First-principles data

α-quartz GeO2 (P3221), N substituting for O, 5.56% N by HSE06@PBE → calculated HOMO-LUMO gap 3.216 eV, total magnetic moment per cell 1 μB, max. atomic spin moment m$_{s}$ 0.308 μB
TaNbO$_{5}$ (Pmc2$_{1}$), neutral vacancy on the tantalum sublattice, 28-atom cell by PBEsol → total magnetic moment per cell 5 μB
hexagonal close-packed Zn, (0001) slab, 20.9 Å film by PBE → mean density of states in a window of roughly ±0.2 eV centred on E$_{F}$ 0.190 states/eV per atom
Nb$_{2}$CN (Pmmn), (001) slab, 18.8 Å film by PBEsol → mean distance to the closest neighbouring atom 2.163 Å, height difference between the highest and lowest nuclei in the film 17.15 Å, minimum interatomic distance 2.063 Å
hexagonal CsMgCl$_{3}$ (P6$_{3}$/mmc), neutral cesium self-interstitial, 30-atom cell, from the pure elements by LDA (remark: doubtful: it includes the strain energy of another functional's geometry) → E$_{form}$ 1.07 eV
RbAsF$_{6}$ (R$\bar{3}$), (11$\bar{2}$0) slab, 3.8 Å film by r2SCAN → calculated minimum direct energy gap 6.756 eV
MgZnO2 (P3m1), Al substituting for Zn (site 2 of 2), 1 in 8 by MACE-MPA-0+D3(BJ) (machine-learned potential) → substitutional energy -2.75 eV
Ti3C2Si (P63/mmc), neutral Si vacancy, 48-atom cell, from the pure elements by PBEsol → E$_{form}$ 2.46 eV
WSSe (Pm) by PBE+D3(BJ) → atomic volume 18.6 A^3/atom
Pb3BrCl5, sheet by PBEsol → valence band maximum below the vacuum level 7.39 eV
Al$_{2}$FeCo$_{3}$ (P$\bar{3}$m1) by PBEsol → mean density of states in a window of roughly ±0.4 eV centred on E$_{F}$ 0.457 states/eV per atom, spin polarization near the Fermi level 10.99 %, max. atomic spin moment m$_{s}$ 2.667 μB, formation energy referenced to the Pm$\bar{3}$m phases of FeCo and AlCo -3.652 meV atom⁻¹
NaLiTaNbO6 (C2), neutral O vacancy (site 2 of 3), 30-atom cell by LDA → calculated widest DOS gap near the Fermi level E$_{F}$ 2.715 eV, calculated HOMO-LUMO gap 0.946 eV
In5PAs4 (Cm), Ga substituting for In (site 2 of 5), 1 in 15 by PBEsol → calculated HOMO-LUMO gap 0.000 eV
WGeSi (I4mm), (110) slab, 6.9 Å film by PBEsol → mean distance to the closest neighbouring atom 2.542 Å, height difference between the highest and lowest nuclei in the film 5.012 Å, minimum interatomic distance 2.485 Å
Al$_{2}$AsSb (R3m), aluminum-site zinc (next to 3 As and 1 Sb), 1 in 14 by PBE → unit-cell edge length a 4.203 Å, c 20.94 Å, mean dopant–neighbour distance over the 4 closest atoms 2.573 Å, ΔV$_{atom}$/V$_{atom}$ -0.489 %
CdIn2Se4 (I-42m), (101) surface, 15.5 Å film by PBE → valence band maximum below the vacuum level 5.54 eV
InGaAs$_{2}$ (R3m) by PBE → unit-cell edge length a 4.224 Å, c 41.46 Å
Tl$_{3}$SbS$_{3}$ (R3m), neutral antimony-on-sulfur antisite, 28-atom cell by AM05 (remark: doubtful) → total magnetic moment per cell 0.320 μB, max. atomic spin moment m$_{s}$ 0.129 μB
Bi$_{2}$Te$_{3}$, neutral vacancy on the tellurium sublattice (6-fold site) in a sheet, 35-atom cell by PBEsol → calculated widest DOS gap near the Fermi level E$_{F}$ 0.481 eV, calculated HOMO-LUMO gap 0.425 eV
GaBAs$_{2}$ (R3m), (11$\bar{2}$0) slab, 7.4 Å film by SevenNet-0 (machine-learned potential) → γ$_{surf}$ 0.30 J/m²
TiVC$_{2}$ (P4/mmm) by r2SCAN → mean density of states in a window of roughly ±0.4 eV centred on E$_{F}$ 0.386 states/eV per atom
Al$_{2}$GeSiO$_{7}$ (Cm), (010) slab, 11.8 Å film by PBEsol → γ$_{surf}$ 1.74 J/m²
Hf$_{4}$C$_{3}$N (Pm$\bar{3}$m), carbon-site phosphorus, 1 in 12 by PBE (remark: doubtful) → substitutional energy 1.13 eV
Hf$_{2}$ZrSnO$_{8}$ (P1) by PBEsol (remark: doubtful: the cell and its end members may not have kept one structure) → formation energy referenced to the P21 phases of HfZrO$_{4}$ and HfSnO$_{4}$ 12.12 meV atom⁻¹
InGa2Al3P6 (Cm), Sn substituting for Ga (site 2 of 2), 1 in 6 by PBEsol (remark: doubtful) → substitutional energy 1.46 eV
TaNbC$_{2}$ (P4/mmm), (110) slab, 6.7 Å film by PBE → workfunction 3.46 eV
W$_{2}$S$_{3}$Te (Imm2), neutral sulfur-on-tungsten antisite (site 3 of 3), 24-atom cell by PBE+D3(BJ) → average outward displacement of the defect's nearest neighbors 0.035 Å, largest host-atom relaxation distance 0.097 Å
FeCo$_{3}$ (Pmmm) by EAM (force field) → atomic volume 11.2 A^3/atom
Bi$_{2}$Br$_{3}$I$_{3}$, 2D form by revPBE+D3(BJ) (remark: doubtful) → electron affinity (EA) 4.03 eV
Fe (Fm$\bar{3}$m), (001) slab, 3.4 Å film by PET-OMat-S (machine-learned potential) → γ$_{surf}$ 2.37 J/m² [experimental value: Fe (α (bcc), Im-3m): mean surface energy = 2.2 J/m²]
CdHgSSe (R3m), cadmium-site bismuth, 1 in 7 by PBEsol → substitutional energy 1.53 eV
V$_{2}$ZnAl (P4/mmm), (110) slab, 3.7 Å film by CHGNet 0.3.0 (machine-learned potential) → γ$_{surf}$ 1.42 J/m²